DFT results

With DFT (r2SCAN), we obtain for the rhombohedral PbSnSe₂(112̄0) surface (#166) (4.3 Å film) a computed smallest direct gap of 1.592 eV.

With TASK, we obtain for the (100) surface of MgZn2S3 (Cmc21) (5.8 Å film) an ionization potential of 6.89 eV.

Calculations on trigonal Sb₄TeSe₃Br₄ (#156) with SCAN+rVV10 yield a mean electron effective mass of 0.34 electron masses.

Calculations on the orthorhombic Ba₃Pd₂Ga₂(1 0 0) surface (#71) (6.5 Å film) with DFT (PBEsol) yield a density of states within about 0.2 eV of the Fermi level of 0.829 states/eV per atom.